Simulation summary

r²SCAN run on NaBa4Al2B8O18Br3 in P42nm finished: electron effective mass m* = 0.57 m0